Simulation summary

Q: What does r²SCAN give for Cu2O [Pn-3m] (at 8 GPa)?
A: The hole effective mass mh* harmonically averaged over directions is 0.359 m_0.
In the lab, Cu2O (Pn-3m) at ambient pressure shows a hole mass of 0.58 m_e (cyclotron resonance).

Task: estimate the PW91 result for antifluorite dilithium selenide.
Answer: hole effective mass mh* harmonically averaged over directions 0.587 m_0

Q: What does GGA-PBEsol give for ScInN2 [I-42d]?
A: The hole effective mass mh* harmonically averaged over directions is 1.642 m_0, the Hill-averaged shear modulus GH is 43.84 GPa, the Young's modulus E in the Hill approximation is 119.2 GPa, the elastic stiffness coefficient c11 is 171.8 GPa and the elastic stiffness coefficient c12 is 122.6 GPa.

Task: estimate the GGA-PBEsol result for CaMg2N2 (calcium magnesium nitride) [P-3m1].
Answer: hole effective mass mh* harmonically averaged over directions 0.456 m_0, Hill-averaged shear modulus GH 77.67 GPa, Young's modulus E in the Hill approximation 187.9 GPa, elastic stiffness coefficient c11 223.4 GPa and elastic stiffness coefficient c12 66.58 GPa

Task: estimate the GGA-PBEsol result for K2NiF4-type caesium tetrachlorocadmate.
Answer: hole effective mass mh* harmonically averaged over directions 0.755 m_0

Task: estimate the DFT-LDA result for beta-cristobalite silicon(IV) oxide [I-42d].
Answer: hole effective mass mh* harmonically averaged over directions 3.667 m_0

Task: estimate the r²SCAN result for wurtzite aluminium nitride [P63mc].
Answer: hole effective mass mh* harmonically averaged over directions 0.684 m_0

Q: What does mBJ give for ZnTe (zinc telluride) [F-43m]?
A: The hole effective mass mh* harmonically averaged over directions is 0.304 m_0.
As measured, it has a hole mass of 0.6 m_e (zinc blende, single value).